Calculated properties

r²SCAN predicts that LaAl4C3N (P-1) has a mass density of 4.40 g/cc, an E_hull (compound itself excluded from the hull) of 11 meV per atom and an atomization energy per atom of 5.70 eV/atom. r2SCAN, against HSE06's band edges gives an interstitial H atom (H_i) in La3SbO7 (Cmcm) a donor ionization energy ΔE_D from the conduction band edge of 1.06 eV, an acceptor ionization energy ΔE_A from the valence band edge of 3.55 eV, a deepest defect level measured from the nearest band edge of 1.06 eV and an E_f(H_i⁺) at the VBM referenced to H2(g) of -1.87 eV. r2SCAN+U, of the electrons alone, at long wavelengths predicts that Ra3Mo2O9 (Cm) has a birefringence Δn of 0.120 and an optical index n of 2.077. r²SCAN gives BaZr2Si8N14 (P3m1) a mean atomic volume of 11.7 A^3/atom.